DFT results

Q: What does r2SCAN on HSE06 geometries give for Al on La's site next to Al on La's site in hexagonal La2O3 [P-3m1] (charge +1, spin 1/2, about C1 symmetry, nucleus: O with 4 La at 2.37 to 2.48 Å, 2.96 Å from the atom with the most spin) (remark: in a test radical the isotropic part was over 25% off the all-electron value)?
A: The isotropic part of the ¹⁷O hyperfine tensor is -5.07 MHz and the axial component of the ¹⁷O hyperfine tensor, (A∥ − A_iso)/2 is -6.11 MHz.